PET-MAD-S 1.6 (machine-learned potential) run on In2Ga3As3N2 [C2] finished: average volume per atom = 19.3 Å^3/atom
PBEsol+D3(BJ) run on InGaSe2 [P-3m1], sheet, 3 layers (remark: doubtful) finished: ionization potential = 5.57 eV